Simulation summary

TiSSe, freestanding sheet
functional: vdW-DF-cx
remark: doubtful
work function: 5.5 eV

C, sheet
functional: HSE06 hybrid DFT
remark: doubtful
work function: 4.3 eV

TaS2, freestanding sheet, 2L, θ = 180°, S atop Ta
functional: PBE+D3(BJ)
work function: 5.9 eV

CrPI, sheet
functional: HSE06 hybrid DFT
remark: doubtful: this k-mesh is coarse for a metal
work function: 4.7 eV

VTeSe, freestanding sheet, bilayer, 0° twist, Se at the hollow site
functional: DFT (PBE)
remark: doubtful
work function: 4.7 eV

TiS2, freestanding sheet, 2L, θ = 180°, S atop Ti
functional: PBE+D3(BJ)
work function: 5.8 eV

NbS2, sheet, two layers, turned 180°, S over Nb
functional: rev-vdW-DF2
work function: 6.3 eV

CrSe2, sheet, two layers, turned 180°, Se over Cr
functional: rVV10
work function: 5.7 eV

FeBr2, freestanding sheet
functional: rev-vdW-DF2
work function: 5.4 eV